{"formula": "B₂BaIn₂O₇", "sg": "Cmcm, no. 63", "xc": "hybrid DFT (HSE06)", "mass density [g cm⁻³]": 4.857, "average nearest-neighbor distance [Å]": 1.703, "a [Å]": 12.55, "length of lattice vector b [Å]": 8.674, "unit-cell edge length c [Å]": 6.288, "mean distance between the indium site and the 4 closest atoms [Å]": 2.065}
{"formula": "Be₂NaP₃Zn₂", "sg": "R3m, no. 160", "case": "R3m-ordered, unlike-pair fraction 67%", "xc": "DFT (LDA)", "computed bandgap energy [eV]": 0.3}
{"formula": "LaNNi₂Si₂", "sg": "P4/mmm, no. 123", "xc": "DFT-PBEsol", "mass density [g cm⁻³]": 6.558, "average nearest-neighbor distance [Å]": 2.227, "a [Å]": 4.045, "unit-cell edge length c [Å]": 5.051, "mean distance between the nickel site and the 2 closest atoms [Å]": 2.023}
{"formula": "Co₄Cu₅Ni", "sg": "Cm, no. 8", "case": "-1.2% (100) biaxial strain", "xc": "PET-OMat-S (machine-learned potential)", "strain energy per atom [meV per atom]": 2.960, "average in-plane normal stress (+ tensile, − compressive) [GPa]": -3.492}
{"formula": "As₄Ga₄HgSe", "sg": "R3m, no. 160", "xc": "r2SCAN-L", "directionally averaged hole effective mass (harmonic mean) [m_0]": 0.074}
{"formula": "Al₇AsSb₆", "sg": "I4̄m2, no. 119", "xc": "DFT-PBEsol", "bulk modulus B [GPa]": 56}
{"formula": "Mn3FePd4", "sg": "P2/m", "xc": "PET-OMat-S (machine-learned potential)", "V/N [Å³/atom]": 15}
{"formula": "AgCu₇", "sg": "Fm3̄m, no. 225", "xc": "DFT-PBEsol", "density of electronic states g(E) within roughly 0.2 eV on either side of the Fermi level [states/eV per atom]": 0.318}
{"formula": "SnAu2H8", "sg": "P-1", "xc": "r2SCAN+D3(BJ)", "ΔE_f [eV atom⁻¹]": 0.3}
{"formula": "BGa₂N₄Sc", "sg": "R3m, no. 160", "xc": "mTASK", "directionally averaged hole effective mass (harmonic mean) [m_0]": 0.574}
{"formula": "C4H12Br4FeP", "sg": "F-43m", "xc": "r2SCAN+D3(BJ)", "largest local spin magnetic moment μ_spin [μ_B]": 3.860}
{"formula": "S₂Sb₂Se", "case": "nanosheet, biaxially strained in plane by +3%", "xc": "MACE-MPA-0 (machine-learned potential)", "strain energy per atom [meV per atom]": 6.597, "avg. in-plane σ_2D (tension > 0) [N/m]": 0.767}
{"formula": "FrKLaAgCl6", "sg": "F-43m", "xc": "PET-MAD-S 1.6 (machine-learned potential)", "ΔE_f [eV atom⁻¹]": -2.1}
{"formula": "6H-Ba₄O₉Ta₂", "sg": "P6₃/m, no. 176", "case": "under uniaxial strain of +1.2% in the [11̄00] direction", "xc": "hybrid DFT (HSE06)", "computed minimum direct band gap [eV]": 5.639, "strain energy per atom [meV per atom]": 0.344, "uniaxial tensile stress (negative in compression) [GPa]": 1.185}
{"formula": "Ga₃Mg₂Ni₂", "sg": "C2/m, no. 12", "xc": "PET-OMat-S (machine-learned potential)", "V/N [Å³/atom]": 16}
{"formula": "FeIrSi₂Y", "sg": "I4̄m2, no. 119", "xc": "DFT (r2SCAN)", "V/N [Å³/atom]": 16}